We ran evGW@r2SCAN on PbHgS<sub>2</sub> [Pmc2<sub>1</sub>, no. 26] and found that its computed band-gap energy is 1.82 eV. When Zr<sub>6</sub>CN<sub>5</sub> [P4/mmm, no. 123] is calculated with HSE (remark: doubtful: it includes the strain energy of another functional's geometry), the E<sub>f</sub> is -1.73 eV/atom. When PbMoF6 [R-3] is calculated with GGA-PBEsol, the softest optical mode frequency at q = 0 (negative if unstable) is 60.30 cm-1. When ordered AgCl<sub>0.75</sub>Br<sub>0.25</sub> [I-42m, no. 121] (+1.5% uniaxial strain parallel to [001]) is calculated with r²SCAN (remark: without LO-TO splitting), the highest-frequency Γ mode without LO–TO splitting is 197 cm-1. When Au<sub>2</sub>PSe<sub>4</sub> [I-42m, no. 121] (with the lattice vectors of Cu<sub>2</sub>PSe<sub>4</sub>) is calculated with HSE, the computed band-gap energy is 0.00 eV. We ran PBEsol+D3(BJ)+SOC on FrCdCl<sub>3</sub> [Pm-3m, no. 221] (+2.25% shear, axes [110] and [001]) and found that its E<sub>strained</sub> − E<sub>unstrained</sub> is 0.676 meV per atom and its shear stress τ is 0.350 GPa. We ran r²SCAN on KBiSe<sub>2</sub> [R3m, no. 160] (P = 3 GPa) and found that its static k value is 28.9. We ran r²SCAN on ordered Sn<sub>0.25</sub>Ge<sub>0.5</sub>Si<sub>0.25</sub>O<sub>2</sub> [C2/m, no. 12] and found that its polycrystalline shear wave velocity is 4.910 km s⁻¹ and its Debye temperature from elastic constants is 764.9 K. When Sr<sub>2</sub>CaO<sub>3</sub> [P-3m1, no. 164] (+0.5% equibiaxial strain in (0001)) is calculated with GW (G₀W₀@HSE06), the computed band-gap energy is 5.70 eV. When HfNi2Cu [P4/mmm] is calculated with r²SCAN, the E<sub>f</sub> is -0.28 eV/atom. When Rb2NaP [P63/mmc] (-1.5% biaxial strain in the (0001) plane) is calculated with GGA-PBEsol (remark: without LO-TO splitting), the highest-frequency Γ mode without LO–TO splitting is 185 cm-1. When LiNbO3-type MgTiO<sub>3</sub> (-1.5% uniaxial strain parallel to [0001]) is calculated with WC, the computed min. direct gap is 3.558 eV. Experimentally, unstrained MgTiO3 (geikielite, R-3) has a band gap of 3.7 eV.